| formula | system | method | remark | reaction energy per molecule relative to the uncoated surface and gas-phase molecules (negative = favorable) [eV] |
|---|---|---|---|---|
| bare Cu(100) | ordered monolayer of the thiol C12H10S (R-SH → RS* + ½ H2, R = biphenyl-4-yl), 5.26 molecules per nm², 2 per cell | BEEF-vdW on rev-vdW-DF2 geometries | not checked against measurements; without the metal adatoms that real thiolates bind | -1.12 |